Task: estimate the MACE-MPA-0 (machine-learned potential) result for PtNi2CuAl2 (P4mm).
Answer: mean atomic volume 12.6 A^3/atom

Task: estimate the HSE06+D3 result for monoclinic AsSe2 (No. 12).
Answer: mean atomic volume 25.1 A^3/atom

Task: estimate the PBEsol result for monoclinic Ge4Si3 (No. 12).
Answer: mean atomic volume 21.7 A^3/atom

Q: What does PET-MAD-S 1.6 (machine-learned potential) give for trigonal AgLuTe2 (No. 164)?
A: The mean atomic volume is 27.9 A^3/atom.